formula  space group  theory  calculated bandgap [eV]
MgPbF6  #148  QSGW  6.87